compound & space group & case & theory & remark & result \\
\hline
nickel monosilicide & Pnma & Ni_i & PBEsol + transition-state theory with r2SCAN vibrations & the same calculation in r2SCAN missed its lab check on diffusion in compounds & log10 of the defect diffusion coefficient along the b axis in cm²/s at 300 °C -18.2 \\
CuAl(20-1) surface Al vacancy (C2/m, Al/Cu-terminated) & - & lowest-energy p(1×1) displacement pattern found for the top atoms, Miller indices for β = 125° & r2SCAN + transition-state theory with r2SCAN vibrations & this method missed its lab check on pure metals' adatoms; its lowest form is Cu vacancy plus Cu on Al's site; this form of the face wouldn't be stable in equilibrium & log10 of the defect diffusion coefficient in cm²/s at 300 °C perpendicular to [0-10] -10.5; log₁₀ δD (surface mass transport, cm³/s, 100 °C, across [0-10], stoichiometric) -27.8; log₁₀ δD (surface mass transport, cm³/s, 300 °C, across [0-10], stoichiometric) -20.8; log₁₀ δD (surface mass transport, cm³/s, 400 °C, across [0-10], stoichiometric) -18.9 \\
the Ti adatom on Si/Ti-terminated C49 TiSi2(001) & - & ideal cut & r2SCAN + transition-state theory with r2SCAN vibrations & this method missed its lab check on pure metals' adatoms; its lowest form is Ti on Si's site plus Si adatom; uses lower magnetic states in which it wasn't relaxed; this ideal face wouldn't be stable in equilibrium & log10 of the defect diffusion coefficient along [100] in cm²/s at 300 °C -13.9; lg(δD) for surface mass transport parallel to [100], δD in cm³/s, T = 100 °C, stoichiometric crystal -48.6; lg(δD) for surface mass transport parallel to [100], δD in cm³/s, T = 300 °C, stoichiometric crystal -34.7; lg(δD) for surface mass transport parallel to [100], δD in cm³/s, T = 400 °C, stoichiometric crystal -30.9 \\